DFT results

compound  symmetry  system  functional  result
UCo4Sn  F-43m  -  PBEsol+SOC  N(E) within ~0.2 eV of EF 1.224 states/eV per atom
Mn2Co3Al  Cmmm  uniaxial strain ∥ [001]: +0.5%  GGA-PBEsol  N(E) within ~0.2 eV of EF 0.434 states/eV per atom; electron spin polarization in an energy window around EF 89.02 %; largest local magnetic moment (spin contribution) 2.646 Bohr magnetons; E(ε) − E(0) 0.139 meV atom⁻¹; uniaxial stress σ (positive in tension) 0.926 GPa